Compound	System	Theory	Remark	Result
the reaction Hf(NH2)CpCl2* → Hf(HCl)Cp(NH)Cl* on Hf/N-terminated HfN(100)	-	rev-vdW-DF2	this method missed its lab check; probably too high; no saddle, and the path may rise further; the top lies below the separated reactants or products	energy of the proposed path's top above the adsorbed reactant 2.72 eV
reaction SiH<sub>4</sub>* → SiH<sub>3</sub>* + H* on Rh(111) precovered with 1.3 hfac per nm²	1.57 nm² cell, hfac: hexafluoroacetylacetonate	rev-vdW-DF2	this method missed its lab check on clean surfaces' barriers; an adsorbed state may be short-lived; only a state on top of the layer, and a chemisorbed one may have been missed; it may split as it lands; no saddle, as the path falls straight to the products; further bonds break past the saddle	energy of the proposed path's top above the adsorbed reactant 0.00 eV
the reaction Al(CH3)2Cl* → Al(CH3)Cl* + CH3* on Al-terminated D023-ZrAl3(110)	-	RPBE//rev-vdW-DF2	no saddle, as the path falls straight to the products; the top lies below the separated reactants or products	energy of the proposed path's top above the adsorbed reactant -0.07 eV; energy of the proposed path's top relative to the gas-phase reactant -0.67 eV
decomposition of MoO<sub>2</sub>Br<sub>2</sub>* into MoOBr<sub>2</sub>* and O* over the Mo/Si-terminated (110) facet of MoSi<sub>2</sub> in its tetragonal phase	-	rev-vdW-DF2	this method missed its lab check; it probably has a faster way to split; no saddle, as the path falls straight to the products	energy of the proposed path's top above the adsorbed reactant 0.22 eV; energy of the proposed path's top relative to the gas-phase reactant -3.75 eV
reaction Al(N(CH<sub>3</sub>)<sub>2</sub>)(EtCp)* → Al(N(CH<sub>3</sub>)<sub>2</sub>)* + (EtCp)* on Al/Ru-terminated RuAl(110)	-	r2SCAN+rVV10//rev-vdW-DF2	the same calculation in rev-vdW-DF2 missed its lab check; an adsorbate's ring lies on the surface, and has nearly left its metal; the barrier may be far too high, as the top wasn't joined to the reactant; no saddle, as the path falls straight to the products; the slab's lower magnetic state isn't used	energy of the proposed path's top above the adsorbed reactant 0.16 eV